Task: estimate the r²SCAN on HSE06 geometries result for sodium incorporated on the aluminum sublattice in aluminum nitride (AlN) (charge +2, spin 1, about C3v symmetry, nucleus: Al with 4 N at 1.86 to 1.92 Å, 1.92 Å from the atom with the most spin, mean of 3 alike) (remark: the ground state is unsure; may be spin-contaminated).
Answer: ²⁷Al quadrupolar coupling constant 6.63 MHz and Voronoi atomic spin population ρ -0.003 electrons